First-principles data

Calculations on Mo(PF3)(ads) on Si-terminated MoSi2(112), tetragonal phase with rev-vdW-DF2 yield a minimum adsorbate–surface Mo–Si distance of 2.45 Å, a d_min(Mo_ads-Mo_surf) of 3.24 Å, a Mo–P bond length in the adsorbate of 2.37 Å and a maximum F-P bond length within the adsorbate of 1.59 Å.